DFT results

| crystal | case | theory | remark | result |
|---|---|---|---|---|
| amorphous In-Zn oxide (In:Zn = 1:3) | O atom (bonded to 1 In and 3 Zn; 3.96 Å from the defect) at an O vacancy holding two H (charge 0; as two H on metals; the missing O was bonded to 3 In and 1 Zn; nearest metals In at 2.1 Å, Zn at 2.1 Å, In at 2.2 Å, In at 2.6 Å and Zn at 2.9 Å) | r2SCAN meta-GGA | not checked against measurements; a learned potential made the glass; with the core hole its sign may differ | initial-state O 1s binding-energy shift (relative to its element's mean in the defect-free film) 0.07 eV; initial-state O 1s binding-energy shift (relative to the same atom without the defect) 0.05 eV |
| amorphous In-Zn oxide (In:Zn = 1:1) | O atom (bonded to 3 In and 1 Zn; 3.90 Å from the defect) at interstitial H (charge -1; as H on metal; nearest metals In at 1.8 Å, In at 2.0 Å, In at 2.9 Å, In at 2.9 Å and In at 3.0 Å) | r2SCAN meta-GGA | not checked against measurements; a learned potential made the glass; usually not the lowest form at this charge; without the cell's charged background, about 0.2 eV higher per unit of positive charge; with the core hole its sign may differ | initial-state O 1s binding-energy shift (relative to its element's mean in the defect-free film) 0.12 eV; initial-state O 1s binding-energy shift (relative to the same atom without the defect) -0.01 eV |
| amorphous In₂O₃ (a-In₂O₃) | O atom (bonded to 3 In; 3.18 Å from the defect) at an O vacancy holding one H (charge -1; as H on metal; the missing O was bonded to 3 In; nearest metals In at 1.4 Å, In at 1.9 Å, In at 2.3 Å, In at 3.1 Å and In at 3.8 Å) | r2SCAN meta-GGA | not checked against measurements; a learned potential made the glass; metals trap two of the electrons, and in HSE06 such forms are almost never as stable as charge +1; without the cell's charged background, about 0.2 eV higher per unit of positive charge; with the core hole its sign may differ | initial-state O 1s binding-energy shift (relative to its element's mean in the defect-free film) -0.06 eV; initial-state O 1s binding-energy shift (relative to the same atom without the defect) -0.06 eV |
| a-In–Ga–Zn–O with cation ratio In:Ga:Zn = 2:2:1 | O atom (bonded to 1 Ga and 2 Zn; 3.39 Å from the defect) at interstitial H (charge -1; as H on metal; nearest metals Zn at 1.7 Å, Ga at 1.7 Å, Ga at 3.1 Å, Ga at 3.4 Å and Zn at 3.5 Å) | r2SCAN meta-GGA | not checked against measurements; a learned potential made the glass; usually not the lowest form at this charge; without the cell's charged background, about 0.2 eV higher per unit of positive charge; with the core hole its sign may differ | initial-state O 1s binding-energy shift (relative to its element's mean in the defect-free film) 0.08 eV; initial-state O 1s binding-energy shift (relative to the same atom without the defect) -0.09 eV |
| amorphous InGaZn₄O₇ with an amorphous Al₂O₃ overlayer | model's only O atom bonded to three Ga in the amorphous InGaZn4O7 in a stack | PBEsol on HSE06 geometries | atoms' shifts narrowly missed their lab check; one small model of the interface | initial-state O 1s binding-energy shift (relative to the mean line inside the amorphous InGaZn4O7) 0.01 eV |
| indium gallium oxide (amorphous, 1 In per 5 Ga) | O atom (bonded to 3 Ga; 2.72 Å from the defect) at interstitial H (charge -1; as a hydroxyl; nearest metals Ga at 2.4 Å, Ga at 2.7 Å, In at 2.7 Å, Ga at 2.9 Å and Ga at 3.6 Å) | r2SCAN meta-GGA | not checked against measurements; a learned potential made the glass; metals trap two of the electrons, and in HSE06 such forms are almost never as stable as charge +1; includes a lasting rearrangement of the glass; without the cell's charged background, about 0.2 eV higher per unit of positive charge; with the core hole its sign may differ | initial-state O 1s binding-energy shift (relative to its element's mean in the defect-free film) 0.50 eV; initial-state O 1s binding-energy shift (relative to the same atom without the defect) 0.39 eV |
| a-In–Ga–Zn–O with cation ratio In:Ga:Zn = 1:4:1 | O atom (bonded to 1 In, 1 Ga and 2 Zn; 3.36 Å from the defect) at an O vacancy holding one H (charge -1; as H on metal; the missing O was bonded to 3 Ga; nearest metals Ga at 1.5 Å, Ga at 1.6 Å, Ga at 2.1 Å, Ga at 2.7 Å and Ga at 3.4 Å) | r2SCAN meta-GGA | not checked against measurements; a learned potential made the glass; metals trap two of the electrons, and in HSE06 such forms are almost never as stable as charge +1; without the cell's charged background, about 0.2 eV higher per unit of positive charge; with the core hole its sign may differ | initial-state O 1s binding-energy shift (relative to its element's mean in the defect-free film) -0.47 eV; initial-state O 1s binding-energy shift (relative to the same atom without the defect) -0.33 eV |
| amorphous InGaZnO4 of low density (5.24 g/cm³) | O atom (bonded to 2 Ga and 1 Zn; 3.17 Å from the defect) at interstitial H (charge +1; as a hydroxyl; nearest metals In at 2.6 Å, Zn at 2.7 Å, Zn at 2.7 Å, Zn at 2.7 Å and Ga at 3.3 Å) | r2SCAN meta-GGA | not checked against measurements; a learned potential made the glass; without the cell's charged background, about 0.2 eV higher per unit of positive charge; with the core hole its sign may differ | initial-state O 1s binding-energy shift (relative to its element's mean in the defect-free film) 0.40 eV; initial-state O 1s binding-energy shift (relative to the same atom without the defect) -0.02 eV |
| a-In–Ga–Zn–O with cation ratio In:Ga:Zn = 1:3:6 | O atom (bonded to 4 Zn; to 3 Zn without the defect; 3.11 Å from the defect) at an O vacancy holding two H (charge 0; as two H on metals; the missing O was bonded to 1 Ga and 3 Zn; nearest metals Zn at 2.0 Å, Zn at 2.1 Å, Ga at 2.6 Å, Zn at 2.8 Å and Zn at 3.3 Å) | r2SCAN meta-GGA | not checked against measurements; a learned potential made the glass; with the core hole its sign may differ | initial-state O 1s binding-energy shift (relative to its element's mean in the defect-free film) -0.22 eV; initial-state O 1s binding-energy shift (relative to the same atom without the defect) 0.10 eV |
| amorphous In-Ga-Zn oxide (In:Ga:Zn = 2:3:1) | O atom (bonded to 3 Ga and 1 Zn; 3.24 Å from the defect) at interstitial H (charge +1; as a hydroxyl; nearest metals Ga at 2.4 Å, In at 2.4 Å, Zn at 2.5 Å, Ga at 2.6 Å and Ga at 2.9 Å) | r2SCAN meta-GGA | not checked against measurements; a learned potential made the glass; without the cell's charged background, about 0.2 eV higher per unit of positive charge; with the core hole its sign may differ | initial-state O 1s binding-energy shift (relative to its element's mean in the defect-free film) 0.52 eV; initial-state O 1s binding-energy shift (relative to the same atom without the defect) 0.13 eV |
| a-In–Ga–Zn–O with cation ratio In:Ga:Zn = 4:1:1 | O atom (bonded to 2 In and 1 Ga; 3.80 Å from the defect) at interstitial H (charge +1; as a hydroxyl; nearest metals Ga at 2.4 Å, In at 2.7 Å, In at 2.7 Å, Ga at 2.9 Å and Ga at 3.1 Å) | r2SCAN meta-GGA | not checked against measurements; a learned potential made the glass; without the cell's charged background, about 0.2 eV higher per unit of positive charge; with the core hole its sign may differ | initial-state O 1s binding-energy shift (relative to its element's mean in the defect-free film) 0.38 eV; initial-state O 1s binding-energy shift (relative to the same atom without the defect) 0.27 eV |
| indium zinc oxide (amorphous, 1 In per 5 Zn) | O atom (bonded to 3 In and 2 Zn; to 2 In and 2 Zn without the defect; 3.49 Å from the defect) at an O vacancy (charge 0; the missing O was bonded to 3 In and 2 Zn; nearest metals In at 1.5 Å, Zn at 2.2 Å, Zn at 2.3 Å, In at 2.6 Å and In at 2.6 Å) | r2SCAN meta-GGA | not checked against measurements; a learned potential made the glass; with the core hole its sign may differ | initial-state O 1s binding-energy shift (relative to its element's mean in the defect-free film) -0.08 eV; initial-state O 1s binding-energy shift (relative to the same atom without the defect) 0.05 eV |
| gallium zinc oxide (amorphous, 5 Ga per 1 Zn) | O atom (bonded to 2 Ga and 1 Zn; 2.46 Å from the defect) at interstitial H (charge -1; as H on metal; nearest metals Ga at 1.7 Å, Ga at 2.0 Å, Ga at 2.5 Å, Zn at 2.9 Å and Ga at 3.1 Å) | r2SCAN meta-GGA | not checked against measurements; a learned potential made the glass; usually not the lowest form at this charge; without the cell's charged background, about 0.2 eV higher per unit of positive charge; with the core hole its sign may differ | initial-state O 1s binding-energy shift (relative to its element's mean in the defect-free film) 0.04 eV; initial-state O 1s binding-energy shift (relative to the same atom without the defect) -0.31 eV |
| a-In–Ga–Zn–O with cation ratio In:Ga:Zn = 1:1:4 | O atom (bonded to 3 Zn; to 4 Zn without the defect; 3.25 Å from the defect) at an O vacancy (charge 0; the missing O was bonded to 1 Ga and 2 Zn; nearest metals Ga at 1.5 Å, Zn at 1.7 Å, Zn at 1.7 Å, Zn at 3.4 Å and Zn at 3.4 Å) | r2SCAN meta-GGA | not checked against measurements; a learned potential made the glass; with the core hole its sign may differ | initial-state O 1s binding-energy shift (relative to its element's mean in the defect-free film) -0.55 eV; initial-state O 1s binding-energy shift (relative to the same atom without the defect) -0.19 eV |
| a-In–Ga–Zn–O with cation ratio In:Ga:Zn = 10:1:1 | O atom (neighbours Zn at 1.99 Å (which has 5 O), In at 2.00 Å (5 O), In at 2.05 Å (5 O)), quenched, defect-free, sample ID 2 | r2SCAN meta-GGA | not checked against measurements; a learned potential made the glass | initial-state O 1s binding-energy shift (relative to its element's mean in the defect-free film) -0.29 eV |
| amorphous In-Ga-Zn oxide (In:Ga:Zn = 1:3:2) | O atom (bonded to 1 In and 2 Ga; 2.67 Å from the defect) at an O vacancy holding one H (charge +1; as H on metal; the missing O was bonded to 1 In and 3 Ga; nearest metals Ga at 1.6 Å, Ga at 2.3 Å, In at 2.4 Å, Ga at 2.5 Å and Ga at 3.1 Å) | r2SCAN meta-GGA | not checked against measurements; a learned potential made the glass; without the cell's charged background, about 0.2 eV higher per unit of positive charge; with the core hole its sign may differ | initial-state O 1s binding-energy shift (relative to its element's mean in the defect-free film) -0.12 eV; initial-state O 1s binding-energy shift (relative to the same atom without the defect) -0.05 eV |
| a-In–Ga–Zn–O with cation ratio In:Ga:Zn = 3:1:2 | O atom (bonded to 3 In; 2.47 Å from the defect) at interstitial H (charge -1; as a hydroxyl; nearest metals Ga at 2.3 Å, In at 2.7 Å, In at 2.7 Å, Zn at 3.1 Å and In at 3.2 Å) | r2SCAN meta-GGA | not checked against measurements; a learned potential made the glass; metals trap two of the electrons, and in HSE06 such forms are almost never as stable as charge +1; includes a lasting rearrangement of the glass; without the cell's charged background, about 0.2 eV higher per unit of positive charge; with the core hole its sign may differ | initial-state O 1s binding-energy shift (relative to its element's mean in the defect-free film) -0.85 eV; initial-state O 1s binding-energy shift (relative to the same atom without the defect) -0.15 eV |
| amorphous Ga2O3 | O atom (bonded to 3 Ga; 2.76 Å from the defect) at interstitial H (charge +1; as a hydroxyl; nearest metals Ga at 2.4 Å, Ga at 2.5 Å, Ga at 2.8 Å, Ga at 3.3 Å and Ga at 3.3 Å) | r2SCAN meta-GGA | not checked against measurements; a learned potential made the glass; includes a lasting rearrangement of the glass; without the cell's charged background, about 0.2 eV higher per unit of positive charge; with the core hole its sign may differ | initial-state O 1s binding-energy shift (relative to its element's mean in the defect-free film) -0.34 eV; initial-state O 1s binding-energy shift (relative to the same atom without the defect) -0.44 eV |
| amorphous In-Ga oxide (In:Ga = 3:1) | O atom (bonded to 4 In; 2.75 Å from the defect) at an O vacancy (charge +2; the missing O was bonded to 4 In; nearest metals In at 2.3 Å, In at 2.3 Å, In at 2.5 Å, In at 3.0 Å and In at 3.2 Å) | r2SCAN meta-GGA | not checked against measurements; a learned potential made the glass; includes a lasting rearrangement of the glass; without the cell's charged background, about 0.2 eV higher per unit of positive charge; with the core hole its sign may differ | initial-state O 1s binding-energy shift (relative to its element's mean in the defect-free film) -0.01 eV; initial-state O 1s binding-energy shift (relative to the same atom without the defect) 0.26 eV |
| a-In–Ga–Zn–O with cation ratio In:Ga:Zn = 1:2:1 | O atom (bonded to 2 In and 2 Ga; 2.84 Å from the defect) at interstitial H (charge -1; as H on metal; nearest metals Zn at 1.6 Å, In at 2.2 Å, Ga at 2.2 Å, Ga at 3.3 Å and Zn at 3.6 Å) | r2SCAN meta-GGA | not checked against measurements; a learned potential made the glass; usually not the lowest form at this charge; includes a lasting rearrangement of the glass; without the cell's charged background, about 0.2 eV higher per unit of positive charge; with the core hole its sign may differ | initial-state O 1s binding-energy shift (relative to its element's mean in the defect-free film) -0.17 eV; initial-state O 1s binding-energy shift (relative to the same atom without the defect) 0.20 eV |
| indium zinc oxide (amorphous, 5 In per 1 Zn) | O atom (bonded to 3 In and 1 Zn; to 2 In and 1 Zn without the defect; 3.54 Å from the defect) at an O vacancy (charge +2; the missing O was bonded to 4 In; nearest metals In at 2.3 Å, In at 2.5 Å, In at 2.6 Å, In at 2.7 Å and Zn at 3.2 Å) | r2SCAN meta-GGA | not checked against measurements; a learned potential made the glass; without the cell's charged background, about 0.2 eV higher per unit of positive charge; with the core hole its sign may differ | initial-state O 1s binding-energy shift (relative to its element's mean in the defect-free film) 0.02 eV; initial-state O 1s binding-energy shift (relative to the same atom without the defect) 0.22 eV |
| amorphous In-Ga-Zn oxide (In:Ga:Zn = 5:1:3) | O atom (bonded to 2 In, 1 Ga and 1 Zn; 3.90 Å from the defect) at an O vacancy (charge +2; the missing O was bonded to 3 In and 1 Zn; nearest metals In at 2.3 Å, In at 2.3 Å, Zn at 2.6 Å, In at 2.6 Å and In at 3.7 Å) | r2SCAN meta-GGA | not checked against measurements; a learned potential made the glass; without the cell's charged background, about 0.2 eV higher per unit of positive charge; with the core hole its sign may differ | initial-state O 1s binding-energy shift (relative to its element's mean in the defect-free film) 0.33 eV; initial-state O 1s binding-energy shift (relative to the same atom without the defect) 0.46 eV |
| a-In–Ga–Zn–O with cation ratio In:Ga:Zn = 5:1:6 | O atom (bonded to 3 In; 3.38 Å from the defect) at interstitial H (charge +1; as a hydroxyl; nearest metals Zn at 2.4 Å, Zn at 2.6 Å, In at 2.7 Å, In at 2.9 Å and Zn at 3.0 Å) | r2SCAN meta-GGA | not checked against measurements; a learned potential made the glass; without the cell's charged background, about 0.2 eV higher per unit of positive charge; with the core hole its sign may differ | initial-state O 1s binding-energy shift (relative to its element's mean in the defect-free film) -0.17 eV; initial-state O 1s binding-energy shift (relative to the same atom without the defect) 0.06 eV |
| amorphous In-Ga oxide (In:Ga = 1:1) | O atom (bonded to 3 In and 1 Ga; to 2 In and 1 Ga without the defect; 3.55 Å from the defect) at interstitial H (charge +1; as a hydroxyl; nearest metals In at 2.7 Å, Ga at 2.7 Å, In at 2.7 Å, Ga at 2.8 Å and In at 2.9 Å) | r2SCAN meta-GGA | not checked against measurements; a learned potential made the glass; includes a lasting rearrangement of the glass; without the cell's charged background, about 0.2 eV higher per unit of positive charge; with the core hole its sign may differ | initial-state O 1s binding-energy shift (relative to its element's mean in the defect-free film) -0.64 eV; initial-state O 1s binding-energy shift (relative to the same atom without the defect) -0.07 eV |